First-principles data

IrNiSi2 in Pmm2 was studied in DFT (PBEsol), where its electronic DOS in a window of about ±0.2 eV centered on the Fermi energy equals 0.285 states/eV per atom, its mean Fermi speed equals 5.437 10⁵ m/s, its Hill-averaged shear modulus G_H equals 100.6 GPa, its Hill-averaged Young's modulus equals 262.1 GPa, its ν_H equals 0.302 and its longitudinal wave speed c_L in a polycrystal equals 5.887 km/s.
Within DFT (PBE), a thin (100)-oriented layer of nickel germanide (NiGe) (~8 Å thick, outermost Ge replaced by Al) (remark: doubtful) is found to have an electronic DOS in a window of about ±0.2 eV centered on the Fermi energy of 0.577 states/eV per atom.
The (010) facet of Ge1 Si1 Ti1 in No. 43 (8.6 Å thick) was studied in DFT (LDA), where its electronic DOS in a window of about ±0.2 eV centered on the Fermi energy equals 0.899 states/eV per atom.
Within DFT (r2SCAN), the (11-20) facet of copper chromium diselenide (CuCrSe2) in No. 160 (5.5 Å thick) is found to have an electronic DOS in a window of about ±0.2 eV centered on the Fermi energy of 0.362 states/eV per atom, a spin polarization ratio near the Fermi energy of 99.99 % and a maximum atom-resolved spin moment of 3.415 μB.
Within DFT (r2SCAN), the (100) facet of thorium diantimonide (ThSb2) in No. 129 (6.5 Å thick) is found to have an electronic DOS in a window of about ±0.2 eV centered on the Fermi energy of 0.789 states/eV per atom.
Within DFT (LDA), the (100) surface of MgAlB4 in Immm (7.6 Å film) is found to have an electronic DOS in a window of about ±0.2 eV centered on the Fermi energy of 0.283 states/eV per atom.
The (11-20) facet of Al1 C1 In1 Te1 in No. 160 (5.4 Å thick) was studied in DFT (PBEsol), where its electronic DOS in a window of about ±0.2 eV centered on the Fermi energy equals 0.613 states/eV per atom.
Within DFT (PBE), a (110) film of MoNi (about 11 Å thick ({100} on the underlying cubic axes)) is found to have an electronic DOS in a window of about ±0.2 eV centered on the Fermi energy of 1.007 states/eV per atom.
Within rev-vdW-DF2, Ge2 Ni1 Pd1 in No. 11 is found to have an electronic DOS in a window of about ±0.2 eV centered on the Fermi energy of 0.317 states/eV per atom.
The (100) facet of Cu1 In4 Li1 in No. 97 (10.1 Å thick) was studied in DFT (PBE) (remark: doubtful), where its electronic DOS in a window of about ±0.2 eV centered on the Fermi energy equals 0.456 states/eV per atom.
Within DFT (LDA), a thin (110)-oriented layer of Fe1 Ni1 (slab thickness ca. 9 Å, Miller indices {100} in the underlying cubic lattice, Cu substitution at the outermost Fe positions) is found to have an electronic DOS in a window of about ±0.2 eV centered on the Fermi energy of 0.821 states/eV per atom, a spin polarization ratio near the Fermi energy of -49.35 % and a maximum atom-resolved spin moment of 2.589 μB.
The (10-10) facet of hexagonal rhenium diboride (10.1 Å thick) was studied in DFT (PBE), where its electronic DOS in a window of about ±0.2 eV centered on the Fermi energy equals 0.284 states/eV per atom.